DFT results

When silicon at an interstitial site (Siᵢ) in c-boron phosphide is calculated with DD-RSH-CAM, the distance from the Si atom to its nearest neighbour, B (charge 0) is 1.87 Å.
We ran r2SCAN+rVV10 on the reaction Si-O + H2O → Si-OH + H-O of one molecule with one Si-O bond in amorphous ZrSiO4 (at one 1.62 Å bond picked for a low product, with the attacked Si bonded to 4 O, and the leaving O to 1 Si and 2 Zr at angles of 90° and 171° to the bond) (remark: this method missed its lab check on reaction energies; a learned potential made the glass; other bonds change too; the search is unsure in glasses with a metal; the attacked bond doesn't fully break) and found that its free energy of reaction (each gas at 1 bar, 25 °C) is -0.39 eV, its free energy of reaction (each gas at 1 bar, 400 °C) is 0.26 eV and its free energy of reaction (each gas at 1 bar, 900 °C) is 1.07 eV.
We ran LAK on r2SCAN geometries on an O atom (bonded to 1 In and 2 Ga; 2.81 Å from the defect) at interstitial H (charge +1; as a hydroxyl; nearest metals Ga at 2.4 Å, In at 2.6 Å, In at 2.6 Å, Zn at 2.7 Å and In at 2.8 Å) in amorphous In-Ga-Zn oxide (In:Ga:Zn = 3:1:2) (remark: such values missed their lab check; a learned potential made the glass) and found that its quadrupole coupling C_Q of ¹⁷O is 4.42 MHz.
We ran rev-vdW-DF2//r2SCAN+rVV10 on the reaction O-Hf(NEtMe)(OH)2* + H2O → O-Hf(OH)3* + HNEtMe (co-reactant's ligand exchange; following O-H* + Hf(NEtMe)4 → O-Hf(NEtMe)3* + HNEtMe and then O-Hf(NEtMe)3* + H2O → O-Hf(NEtMe)2(OH)* + HNEtMe and then O-Hf(NEtMe)2(OH)* + H2O → O-Hf(NEtMe)(OH)2* + HNEtMe; the grafted Hf is bonded to one O and one OH of the surface) on α-cristobalite SiO₂(101) with single silanols (one OH per surface Si) at 4.9 per nm² (1.63 nm² simulation cell) (remark: not checked against measurements) and found that its adsorption energy before reaction (negative if bound) is -0.61 eV, its reaction energy (from the separated reactants to the separated products) is -0.53 eV, its reaction energy (from the separated reactants to the adsorbed products, before desorption) is -1.50 eV and its desorption energy of the gaseous product is 0.96 eV.
We ran DFT-HSE06 on a lithium–nitrogen defect pair (Li_Zn–N_O) in InGaZnO₄ (IGZO) [P2/m, monoclinic] (Ga and Zn ordered in rows, charge -1, spin 1/2, on the O site with 2 Ga and 2 Zn at a mean 2.03 Å, about Cs symmetry, nucleus: O with 2 Ga at 1.85 to 2.09 Å, 1 Zn at 1.95 Å and 1 Li at 1.99 Å, 2.78 Å from the atom with the most spin, mean of 2 alike) and found that its net p spin on the atom (in its PAW sphere) is 0.021 electrons.
We ran r2SCAN with spin–orbit coupling on Rh₂Al₉ [P2₁/c, monoclinic] (crystal structure from r²SCAN, cell edges a, b, c in order of increasing length) and found that its mean Fermi velocity is 6.28 ×10⁵ m/s.
We ran transition-state theory on rev-vdW-DF2//r2SCAN+rVV10 on the reaction SiH4(g) + H* → SiH3* + H2(g) (exchange with a surface group; the molecule's Si atom gives one of its own H atoms to the leaving group, and takes the surface's) at a surface Si atom on H-covered Si(001)-2×1, with one P atom just under the site (2.36 nm² cell) (remark: not checked against measurements) and found that its log10 of the rate of crossing the barrier in s⁻¹ (from the gas at 1 Torr, per free site, 400 °C) is -10.1, its log10 of the rate of crossing the barrier in s⁻¹ (from the gas at 1 Torr, per free site, 600 °C) is -6.3, its log10 of the rate of crossing the barrier in s⁻¹ (from the gas at 1 Torr, per free site, 800 °C) is -4.0 and its log10 of the rate of crossing the barrier in s⁻¹ (from the gas at 1 Torr, per free site, 1000 °C) is -2.3.
We ran DFT-PBEsol on an adsorbed Ni monomer on clean HfO₂(1̄11) (monoclinic phase) (unreacted with the surface) (remark: the same calculation in r2SCAN+rVV10 missed its lab check; rests on an intact structure that is metastable against reacting with the surface) and found that its binding energy against the free atom (positive if bound) is 2.40 eV.
When trimethoxy(propyl)silane adsorbed on Mo (110), bare (1.12 nm² supercell, gas pressure 10 Pa) is calculated with transition-state theory on rev-vdW-DF2//r2SCAN+rVV10 (remark: this method missed its lab check on desorption; the adsorbed molecule has a nearly broken bond), the log10 of the equilibrium fractional coverage by the intact molecule, ignoring reactions (250 °C) is -0.8.
We ran LAK on r2SCAN geometries on Fd-3m Ge_(1−x)Sn_x with x = 1.56% (6.8×10²⁰ substitutional Sn atoms per cm³) (neutral dopants on a regular lattice, r2SCAN cell of the dopant-free crystal, SOC off, L valley used for the CBM) (remark: not checked against measurements) and found that its shift on doping of the lowest level into which the conduction band edge splits is -0.004 eV, its spectral weight of the lowest level into which the conduction band edge splits is 85 %, its shift on doping of the second-lowest level into which the conduction band edge splits is 0.157 eV and its spectral weight of the second-lowest level into which the conduction band edge splits is 13 %.
When Ti on the Cu sublattice at the Σ5 (310)[001] symmetric tilt GB of θ-phase CuAl₂ (one impurity atom per 0.91 nm²) is calculated with RPBE (remark: not checked against measurements; a lower, rearranged form isn't counted), the Rice-Wang change in the work of separation per solute atom (negative if embrittling) (solute at its most stable site on either fracture surface) is 0.02 eV.
We ran DFT (LDA) on Pca2₁ ZrO₂ with 9.38% Ce on the cation sites (zero pressure, one Zr₂₉Ce₃O₆₄ SQS) (remark: not checked against measurements) and found that its mean optical permittivity is 5.73.
We ran harmonic transition-state theory on optB88-vdW//rev-vdW-DF2 on the reaction Al(CH3)Br2* → AlBr2* + CH3* on Al/Sc-terminated Al3Sc(111) (remark: the same calculation in rev-vdW-DF2 missed its lab check on barriers) and found that its log10 of the forward rate constant in s⁻¹ (200 °C) is 2.3, its log10 of the forward rate constant in s⁻¹ (300 °C) is 4.0, its log10 of the forward rate constant in s⁻¹ (400 °C) is 5.1, its log10 of the backward rate constant in s⁻¹ (300 °C, per site at unit coverages) is 7.8 and its log10 of the reaction probability per collision from the gas (300 °C) is 0.0.
When the isolated neutral Ca–Ba diatomic system (most stable electronic state found within the spin-unrestricted approach) is calculated with scalar-relativistic LDA (remark: unlike r2SCAN's), the net number of unpaired spins (0.3 Å apart) is 2, the net number of unpaired spins (0.35 Å apart) is 4, the net number of unpaired spins (0.5 Å apart) is 2, the net number of unpaired spins (1 Å apart) is 2 and the net number of unpaired spins (1.4 Å apart) is 2.
When orthorhombic antipolar Hf₀.₅Zr₀.₅O₂ (space group No. 61, Pbca) containing tin on 6.25% of its cation sites (zero pressure, one Hf₁₅Zr₁₅Sn₂O₆₄ SQS) is calculated with DFT-r2SCAN (remark: not checked against measurements), the calculated band gap (counting any defect levels) is 4.3 eV.
We ran DFT-PBEsol on Ru self-diffusion along the Σ13 (31-40)[0001] symmetric tilt grain boundary in hcp Ru (remark: the same calculation in r2SCAN missed its lab check) and found that its formation energy of the Ru vacancy is 1.50 eV and its formation energy of the Ru self-interstitial is 2.27 eV.
When gaseous TiCl(OMe) (name: chloro(methoxo)titanium) is calculated with ωB97M-V//ωB97X-D3(BJ), the Ti 4s share of the extra electron's orbital in the relaxed anion is 59 %, the Ti 3d share of the extra electron's orbital in the relaxed anion is 36 %, the share of the extra electron's orbital in the relaxed anion that lies outside the free atoms' occupied shells is 5 % and the root-mean-square radius of the extra electron's orbital in the relaxed anion is 2.2 Å.
When the reaction C4H9S* + H2O → BuSH + OH* at a full inhibitor layer of butanethiol (bound by BuSH + OH* → C4H9S* + H2O; 4.1 per nm²) on native oxide of tungsten, modeled as amorphous WO₃ with 4.1 OH per nm² (1.46 nm² periodic slab model) is calculated with HSE06-D3(BJ)//r2SCAN+rVV10 (remark: r2SCAN+rVV10 missed its lab check on layers' densities and losses; an approximate top, which may be no true saddle; one patch of a glass that a learned potential made), the activation barrier (from the adsorbed state) is 1.38 eV and the transition-state energy (relative to the separated reactants) is 0.98 eV.
We ran ωB97X-D3(BJ) on gaseous BiOF⁻ (doublet, anion of: fluorooxobismuth) and found that its harmonic wavenumber (mode 1 of 3 in ascending order) is 186 cm-1, its harmonic wavenumber (mode 2 of 3 in ascending order) is 432 cm-1 and its harmonic wavenumber (mode 3 of 3 in ascending order) is 739 cm-1.
We ran HSE06+rVV10 on r2SCAN+rVV10 geometries on one Y atom on free-standing monolayer 1H-MoS2 with two neighbouring S vacancies in the upper face (remark: not checked against measurements; the top is a crossing of two electronic states) and found that its barrier to pass through the sheet from where it lands (from above) is 4.81 eV and its barrier to pass through the sheet from where it lands (from below) is 3.29 eV.
When the reaction Si-CH3 + HF → Si-F + CH4 of one molecule with one Si-CH3 bond in organosilica glass (SiCOH) with Si:CH3 = 3:1 (model composition Si₃₀C₁₀O₅₅H₃₀) (representative scissile bond of 1.83 Å, attacked Si center bearing 3 O and 1 C, departing C bearing 3 H and 1 Si, angled 110°, 111° and 112° from that bond) is calculated with r2SCAN on r2SCAN+rVV10 geometries (remark: barely checked against measurements; the glass is a bond-switching model; probably about 0.2 eV too low, to judge by coupled cluster on molecules), the transition-state energy (relative to the free gas and the empty glass) is 1.52 eV and the activation barrier (from the molecule's lowest state beside the bond) is 1.86 eV.
We ran r2SCAN with semicore states on an O atom (bonded to 4 In at 2.17 to 2.31 Å) in amorphous In-Ga oxide (In:Ga = 3:1) (defect-free, quenched sample 2) (remark: such values missed their lab check; a learned potential made the glass; the sign means little, as η is near 1) and found that its quadrupole coupling C_Q of ¹⁷O is 2.43 MHz.
When the gas-phase ion-pair formation e⁻ + Si(OH)2(OMe)2 → Si(OH)2(OMe)⁺ + OCH3⁻ + e⁻ is calculated with ωB97M-V//ωB97X-D3(BJ) (remark: not checked against measurements), the thermochemical threshold energy at 0 K is 10.22 eV.
When a surface O atom (bonded to H and Si, and to Mg of the adsorbate; donating an H bond to O; level with the adsorbate-free surface's top heavy atom) beside intact adsorbed MgCp2 on Si(100)-(2×1) with every dimer capped by one OH and one H, the OH groups aligned on one side of the row (adsorbate coverage of 0.85 per nm²) is calculated with r2SCAN+rVV10, the bond length O-H is 0.98 Å, the bond length O-Si is 1.71 Å, the bond length O-Mg (to the adsorbate) is 2.21 Å and the hydrogen-bond length from H to its acceptor (donated to O) is 1.98 Å.
We ran r2SCAN-D4//ωB97X-D3(BJ) on gaseous Pd(OH)⁻ (singlet, anion of: hydroxopalladium) and found that its electronic energy of the triplet relative to the singlet is 0.50 eV.
We ran ωB97M-V/SMD//B3LYP-D4 on Si–O bond cleavage in Si(OH)₃-OAs(OH)₂ (a cluster model of As-doped oxide) by aqueous H₃PO₄ (1 M etchant, 3 more waters treated explicitly, associative channel) (remark: this method missed its lab check) and found that its electronic energy of the reactant complex relative to the separated reactants is -57.2 kJ/mol, its electronic energy of the first transition state relative to the separated reactants (Si-O forms) is -16.0 kJ/mol, its electronic energy of the first intermediate relative to the separated reactants (adduct) is -20.7 kJ/mol, its electronic energy of the second transition state relative to the separated reactants (H transfer) is -4.8 kJ/mol, its electronic energy of the second intermediate relative to the separated reactants (adduct) is -19.6 kJ/mol and its electronic energy of the third transition state relative to the separated reactants (Si-O breaks) is -11.9 kJ/mol.
When the gas-phase reaction CH3CH2SH + cyclo[CH2SiH2CH2SiH2] → CH3CH2SSiH2CH2SiH2CH3 (second reactant: a molecular model of a carbosilane ring of two Si; surface modeled: a low-k organosilicate) is calculated with r2SCAN-D4//ωB97X-D3(BJ) (remark: not checked against measurements), the reaction enthalpy at 298 K is -139.2 kJ/mol.
We ran optB88-vdW//rev-vdW-DF2 on the reaction Ir(C2H4)2(acac)* → Ir(CH3C(O)CC(CH3)O)(C2H4)2* + H* on Ir(211) (acac: acetylacetonate) (remark: this method puts whole depositions too far uphill) and found that its reaction energy (each species adsorbed separately) is -1.49 eV.
When the reaction O-[C4H12NSi]* + Mo(NtBu)2(NMe2)2 → O-Mo(NtBu)2(NMe2)* + [C4H12NSi]NMe2 (Mo(NtBu)2(NMe2)2 = bis(tert-butylimido)bis(dimethylamido)molybdenum) at a full inhibitor layer of bis(dimethylamino)dimethylsilane (bound by SiMe2(NMe2)2 + H* → SiC4H12N* + C2H7N; 1.8 per nm²), less one molecule per cell, on amorphous Al₂O₃ with 7.2×10¹⁴ OH/cm² (1.11 nm² supercell, gas pressure 10 Pa) is calculated with transition-state theory on HSE06-D3(BJ)//r2SCAN+rVV10 (remark: not checked against measurements; an unconfirmed saddle; crowded by its periodic images; one patch of a glass that a learned potential made; other bonds change too; the slab has a lower form; with estimated vibrations), the log10 of the rate constant of the reaction from the adsorbed state in s⁻¹ (250 °C) is -9.0.
When a Si vacancy near the interface of SiO2 on Si(001) (model 3) (3.3 Å into the Si from interface 2, at a site bonded to 4 Si) is calculated with HISS (remark: one site in one model; a nearby site is lower; a lower state of another sort isn't counted; the defect moves or rebonds away from this site; includes a wider rearrangement of the stack; the same calculation in HSE06 missed its lab check), the effective correlation energy U (charge -1) is -0.52 eV.
We ran HSE06 on r2SCAN geometries on an O atom (bonded to 3 In and 1 Ga at 2.00 to 2.42 Å) in In-Ga-Zn oxide (amorphous, 4:1:1 metal atomic ratio) (quenched structure 4, no defects) (remark: such values missed their lab check; a learned potential made the glass) and found that its quadrupole coupling C_Q of ¹⁷O is -4.05 MHz.
When Al [Fm-3m] (under a constant hydrostatic pressure of 4 GPa, in tension along [100], other stresses relaxed, stress and strain counted from the hydrostatic state) is calculated with DFT-r2SCAN, the transverse strain (along [010], at 1% tensile strain) is -0.3 %, the transverse strain (along [010], at 2.5% tensile strain) is -0.7 %, the transverse strain (along [010], at 5% tensile strain) is -1.4 %, the transverse strain (along [010], at 7.5% tensile strain) is -1.9 %, the transverse strain (along [010], at 10% tensile strain) is -2.4 % and the transverse strain (along [010], at 12.5% tensile strain) is -2.8 %.